Calculated properties

Compound & Case & Functional & Remark & Result \\
\hline
reaction Co(acac)2* + H* → Co(acac)* + Hacac* on Si-terminated CoSi2(111) precovered with 8.1 H per nm² & 1.49 nm² cell, Hacac: acetylacetone (enol), acac: acetylacetonate & harmonic transition-state theory on RPBE//rev-vdW-DF2 & the layer has a lower arrangement that the search missed; the barrier may be too high, as the path starts above the reactants' lowest state; DFT didn't follow the whole path; may be too fast, as any rise to the separated fragments isn't counted & common logarithm of the rate constant of the forward reaction in s⁻¹ per site, at 200 °C and unit coverages 4.3; common logarithm of the rate constant of the forward reaction in s⁻¹ per site, at 300 °C and unit coverages 6.1; common logarithm of the rate constant of the forward reaction in s⁻¹ per site, at 400 °C and unit coverages 7.4 \\
bond scission in CH$_{3}$CCHCCH$_{2}$* yielding CH$_{2}$CCHCCH$_{2}$* + H* on Al-terminated RuAl(100) after adsorption of an additional 7.4 Al atoms nm⁻² & simulation cell of 1.07 nm² in the surface plane & harmonic transition-state theory on optB88-vdW//rev-vdW-DF2 & the same calculation in rev-vdW-DF2 missed its lab check on clean surfaces' barriers & decadic logarithm of the forward rate coefficient in s⁻¹ at 200 °C -0.3; decadic logarithm of the forward rate coefficient in s⁻¹ at 300 °C 1.9; decadic logarithm of the forward rate coefficient in s⁻¹ at 400 °C 3.4; 300 °C reverse rate constant per site at unit coverages, log10(k/s⁻¹) 2.9 \\
reaction Ru(CH2CHCHCH2)(PhEt)* → Ru(PhEt)* + CH2CHCHCH2* on Ru(10-15) precovered with 5.9 NH per nm² & 1.69 nm² cell, PhEt: ethylbenzene & harmonic transition-state theory on RPBE//rev-vdW-DF2 & the layer rearranges into a higher form than its reference, and a lower one may exist; the search may have missed a lower arrangement of the layer; may be too fast, as any rise to the separated fragments isn't counted; the reactant is unbound in this method, so this means little & decadic logarithm of the forward rate coefficient in s⁻¹ at 200 °C 8.7; decadic logarithm of the forward rate coefficient in s⁻¹ at 300 °C 9.5; decadic logarithm of the forward rate coefficient in s⁻¹ at 400 °C 10.0 \\
CH$_{3}$CH$_{2}$OH(ads) → CH$_{2}$CH$_{2}$OH(ads) + H(ads) on Mo(110) at a PF$_{3}$ precoverage of 3.6 nm⁻² & simulation cell of 1.12 nm² in the surface plane & harmonic transition-state theory on rev-vdW-DF2 & this method missed its lab check on clean surfaces' barriers & decadic logarithm of the forward rate coefficient in s⁻¹ at 200 °C 6.9; decadic logarithm of the forward rate coefficient in s⁻¹ at 300 °C 7.9; decadic logarithm of the forward rate coefficient in s⁻¹ at 400 °C 8.5; 300 °C reverse rate constant per site at unit coverages, log10(k/s⁻¹) 2.7 \\
reaction Rh(acac)(cod)* → Rh(acac)* + cod* on Rh(111) precovered with 5.1 O per nm² & 1.57 nm² cell, acac: acetylacetonate, cod: 1,5-cyclooctadiene & harmonic transition-state theory on RPBE//rev-vdW-DF2 & the barrier may be far too high, as the path may not begin at the reactant's lowest pose; only an estimate, as no saddle converged; may be too fast, as any rise to the separated fragments isn't counted; the reactant is unbound in this method, so this means little & decadic logarithm of the forward rate coefficient in s⁻¹ at 200 °C -8.1; decadic logarithm of the forward rate coefficient in s⁻¹ at 300 °C -4.2; decadic logarithm of the forward rate coefficient in s⁻¹ at 400 °C -1.5 \\
elementary step CCH$_{2}$CCHCHCC* + * → CCHCHCC* + CH$_{2}$C* on Ir(100) & - & harmonic transition-state theory on rev-vdW-DF2 & this method missed its lab check on barriers; the barrier may be too low, as DFT didn't follow the whole path & decadic logarithm of the forward rate coefficient in s⁻¹ at 200 °C 2.2; decadic logarithm of the forward rate coefficient in s⁻¹ at 300 °C 4.2; decadic logarithm of the forward rate coefficient in s⁻¹ at 400 °C 5.7; 300 °C reverse rate constant per site at unit coverages, log10(k/s⁻¹) 5.1 \\
surface reaction Ti(CH$_{3}$)Cl* → TiCl* + CH$_{3}$* on C54 TiSi$_{2}$(131) (Si/Ti termination, a < b < c setting) & - & harmonic transition-state theory on rev-vdW-DF2 & this method missed its lab check on barriers; the surface itself rearranges & decadic logarithm of the forward rate coefficient in s⁻¹ at 200 °C -0.2; decadic logarithm of the forward rate coefficient in s⁻¹ at 300 °C 2.2; decadic logarithm of the forward rate coefficient in s⁻¹ at 400 °C 3.8; 300 °C reverse rate constant per site at unit coverages, log10(k/s⁻¹) 9.8 \\
reaction MoH2Cp2* → MoH2(cyclo[CCHCHCHCH])(Cp)* + H* on Si-terminated tetragonal MoSi2(112) precovered with 7.3 H per nm² & simulation cell of 1.65 nm² in the surface plane & harmonic transition-state theory on rev-vdW-DF2 & this method missed its lab check on clean surfaces' barriers; the surface itself rearranges; may be too fast, as any rise to the separated fragments isn't counted & decadic logarithm of the forward rate coefficient in s⁻¹ at 200 °C 1.4; decadic logarithm of the forward rate coefficient in s⁻¹ at 300 °C 3.2; decadic logarithm of the forward rate coefficient in s⁻¹ at 400 °C 4.5 \\
the reaction Al(N(CH3)2)(acac)* → Al(N(CH3)2)* + acac* on Al-terminated NiAl(100) & acac: acetylacetonate & harmonic transition-state theory on RPBE//rev-vdW-DF2 & - & decadic logarithm of the forward rate coefficient in s⁻¹ at 200 °C 6.5; decadic logarithm of the forward rate coefficient in s⁻¹ at 300 °C 7.8; decadic logarithm of the forward rate coefficient in s⁻¹ at 400 °C 8.8; 300 °C reverse rate constant per site at unit coverages, log10(k/s⁻¹) 10.4 \\
formation of Co(CH$_{2}$CHCH)(CO)$_{3}$* and H* from Co(CH$_{2}$CHCH$_{2}$)(CO)$_{3}$* on the Co/Si-terminated CoSi(100) slab with CH$_{2}$CHCH$_{2}$ preadsorbed at a surface density of 2.6 nm⁻² & simulation cell of 1.56 nm² in the surface plane & harmonic transition-state theory on optB88-vdW//rev-vdW-DF2 & the same calculation in rev-vdW-DF2 missed its lab check on clean surfaces' barriers; may be too fast, as any rise to the separated fragments isn't counted & decadic logarithm of the forward rate coefficient in s⁻¹ at 200 °C 8.2; decadic logarithm of the forward rate coefficient in s⁻¹ at 300 °C 9.3; decadic logarithm of the forward rate coefficient in s⁻¹ at 400 °C 10.1 \\
CH$_{3}$C(CH$_{2}$)CH$_{3}$* → CH$_{3}$C(CH)CH$_{3}$* + H* on the Si-terminated Mo$_{5}$Si$_{3}$(110) surface & - & harmonic transition-state theory on optB88-vdW//rev-vdW-DF2 & the same calculation in rev-vdW-DF2 missed its lab check on barriers & decadic logarithm of the forward rate coefficient in s⁻¹ at 200 °C 5.3; decadic logarithm of the forward rate coefficient in s⁻¹ at 300 °C 6.6; decadic logarithm of the forward rate coefficient in s⁻¹ at 400 °C 7.5; 300 °C reverse rate constant per site at unit coverages, log10(k/s⁻¹) 7.7; log10 of the reactive uptake coefficient per gas-surface collision at T = 300 °C -0.2 \\
reaction AlH2(acac)* → AlH(acac)* + H* on Al-terminated Ni2Al3(10-11) & acac: acetylacetonate & harmonic transition-state theory on r²SCAN+rVV10//rev-vdW-DF2 & the same calculation in rev-vdW-DF2 missed its lab check on barriers; a bond is so stretched that an adsorbate may be little more than its pieces & decadic logarithm of the forward rate coefficient in s⁻¹ at 200 °C 8.5; decadic logarithm of the forward rate coefficient in s⁻¹ at 300 °C 9.3; decadic logarithm of the forward rate coefficient in s⁻¹ at 400 °C 9.9 \\
reaction Cu(cyclo[CCH2CH2CHCHCH2CH2CH])* → Cu* + cyclo[CCH2CH2CHCHCH2CH2CH]* on Al/Cu-terminated θ-CuAl2(101) & - & harmonic transition-state theory on optB88-vdW//rev-vdW-DF2 & the same calculation in rev-vdW-DF2 missed its lab check on barriers; the saddle has no imaginary mode on a rigid slab; the saddle is mainly another motion than the bond's breaking & decadic logarithm of the forward rate coefficient in s⁻¹ at 200 °C 9.7; decadic logarithm of the forward rate coefficient in s⁻¹ at 300 °C 10.1; decadic logarithm of the forward rate coefficient in s⁻¹ at 400 °C 10.3; 300 °C reverse rate constant per site at unit coverages, log10(k/s⁻¹) 8.8 \\